First-principles data

PBEsol run on Be₂CuScTe₄ in I4̄2m finished: second-order elastic constant C13 = 48.09 GPa, second-order elastic constant C33 = 91.05 GPa, second-order elastic constant C44 = 16.33 GPa, Poisson's ratio (Hill) = 0.363, vL (polycrystal) = 3.841 km s⁻¹, transverse elastic wave velocity in the polycrystal = 1.779 km s⁻¹
N12 run on ScInS₂ in P6₃/mmc finished: second-order elastic constant C13 = 27.03 GPa, second-order elastic constant C33 = 114.8 GPa, second-order elastic constant C44 = 24.15 GPa, Poisson's ratio (Hill) = 0.252, vL (polycrystal) = 4.606 km s⁻¹, transverse elastic wave velocity in the polycrystal = 2.653 km s⁻¹
HSE06 run on LaCoZnGa₂ in I4̄m2 finished: second-order elastic constant C13 = 54.08 GPa, second-order elastic constant C33 = 126.2 GPa, second-order elastic constant C44 = 65.85 GPa, largest atomic spin magnetic moment = 1.991 Bohr magnetons, Poisson's ratio (Hill) = 0.213, vL (polycrystal) = 4.751 km s⁻¹
LDA run on Sc₂PSe in P4/mmm finished: second-order elastic constant C13 = 29.27 GPa, second-order elastic constant C33 = 265.8 GPa, second-order elastic constant C44 = 48.84 GPa, Poisson's ratio (Hill) = 0.236, vL (polycrystal) = 6.593 km s⁻¹, transverse elastic wave velocity in the polycrystal = 3.874 km s⁻¹
rVV10 run on YIrH₆ in R3̄m finished: second-order elastic constant C13 = 46.59 GPa, second-order elastic constant C33 = 142.3 GPa, second-order elastic constant C44 = 31.33 GPa, Poisson's ratio (Hill) = 0.273, vL (polycrystal) = 4.498 km s⁻¹, transverse elastic wave velocity in the polycrystal = 2.512 km s⁻¹
PBEsol run on MgCd₂Zn₂S₅ in R3m finished: second-order elastic constant C13 = 44.71 GPa, second-order elastic constant C33 = 118.9 GPa, second-order elastic constant C44 = 17.50 GPa, Poisson's ratio (Hill) = 0.350, vL (polycrystal) = 4.808 km s⁻¹, transverse elastic wave velocity in the polycrystal = 2.308 km s⁻¹
PBEsol run on Mg₃HgZn₂Te₆ in P3m1 finished: second-order elastic constant C13 = 27.15 GPa, second-order elastic constant C33 = 73.94 GPa, second-order elastic constant C44 = 11.15 GPa, Poisson's ratio (Hill) = 0.345, vL (polycrystal) = 3.402 km s⁻¹, transverse elastic wave velocity in the polycrystal = 1.656 km s⁻¹
optB88-vdW run on ordered Ba₀.₈Ca₀.₂Te in R3̄m finished: second-order elastic constant C13 = 25.47 GPa, second-order elastic constant C33 = 54.07 GPa, second-order elastic constant C44 = 28.91 GPa, Poisson's ratio (Hill) = 0.254, vL (polycrystal) = 3.531 km s⁻¹, transverse elastic wave velocity in the polycrystal = 2.028 km s⁻¹
PBEsol run on VGeO4 in I-4 finished: second-order elastic constant C13 = 13.90 GPa, second-order elastic constant C33 = 47.46 GPa, second-order elastic constant C44 = 7.48 GPa, largest atomic spin magnetic moment = 0.739 Bohr magnetons, Poisson's ratio (Hill) = 0.240, vL (polycrystal) = 3.300 km s⁻¹
PBEsol run on BaSrBiF in P4/nmm finished: second-order elastic constant C13 = 20.91 GPa, second-order elastic constant C33 = 47.96 GPa, second-order elastic constant C44 = 10.98 GPa, Poisson's ratio (Hill) = 0.312, vL (polycrystal) = 2.774 km s⁻¹, transverse elastic wave velocity in the polycrystal = 1.450 km s⁻¹
PBEsol run on LiRhSe₂ in R3̄m finished: second-order elastic constant C13 = 36.71 GPa, second-order elastic constant C33 = 59.55 GPa, second-order elastic constant C44 = 18.06 GPa, median optical excitation energy = 2.140 eV, Poisson's ratio (Hill) = 0.308, vL (polycrystal) = 3.874 km s⁻¹
PBEsol run on HfSiC₂ in P6₃mc finished: second-order elastic constant C13 = 126.4 GPa, second-order elastic constant C33 = 263.2 GPa, second-order elastic constant C44 = 29.05 GPa, Poisson's ratio (Hill) = 0.355, vL (polycrystal) = 5.781 km s⁻¹, transverse elastic wave velocity in the polycrystal = 2.744 km s⁻¹